We ran r²SCAN+rVV10 on CdFe2S4 [P-3m1] and found that its mass per unit volume is 4.00 g/cc, its energy above the lowest-energy combination of other phases is 116 meV/atom and its cohesive energy is 3.86 eV/atom.

We ran r2SCAN meta-GGA on orthorhombic Zr3PtB3 [Cmcm] and found that its mass per unit volume is 8.79 g/cc, its energy above the lowest-energy combination of other phases is 212 meV/atom, its cohesive energy is 6.72 eV/atom and its density of states at the Fermi energy is 0.49 per eV per atom.

We ran r²SCAN+U on SrCuMn2O5 [P2/c] and found that its calculated smallest direct gap is 1.08 eV.

When orthorhombic iron(III) selenide (Fe2Se3) [Pmmn] is calculated with a test of r²SCAN's magnetic order (no splitting calculated), the HSE06-calculated average altermagnetic (AM) splitting of opposite-spin bands is 0.000 eV.

We ran r²SCAN+rVV10 on orthorhombic CoRhBi [Cmcm] and found that its net magnetization is 0.00 μB per atom.

We ran r²SCAN+U on Ca3ZnCoO6 [C2/c] and found that its mass per unit volume is 4.41 g/cc and its energy above the lowest-energy combination of other phases is 68 meV/atom.

When orthorhombic BeMn3O4 [Pmn21] is calculated with r²SCAN+U, the volume is 11.3 A^3/atom.

We ran PBEsol+DMFT at 600 K with a fixed double counting, paramagnetic on cubic Ti3VFe2C [Fd-3m] (double counting: fixed, bands: pbesol, kelvin: 600) and found that its charge gap of the paramagnetic DMFT solution is 0.0 eV, its effective mass enhancement from dynamical mean-field theory is 1.31, its γ_DMFT per f.u. is 21.5 mJ/(mol K²), its largest dynamically screened local magnetic moment along a single axis in the paramagnetic phase (DMFT) is 0.32 Bohr magnetons and its largest DMFT instantaneous on-site magnetic moment (z component) is 1.87 Bohr magnetons.

When Lu2NiO4 [P-1] is calculated with r²SCAN+U, the E_form is -3.05 eV/atom.

When Cr6B [P42/nmc] is calculated with r2SCAN meta-GGA, the volume is 11.6 A^3/atom.

We ran r2SCAN meta-GGA on monoclinic Rb3MgInSn3 [P21/m] (spin polarisation off) and found that its E_form is -0.31 eV/atom.

We ran r²SCAN+rVV10 on In27As24S4 [R3] and found that its mass per unit volume is 5.37 g/cc, its energy above the lowest-energy combination of other phases is 17 meV/atom, its cohesive energy is 3.25 eV/atom and its density of states at the Fermi energy is 0.10 per eV per atom.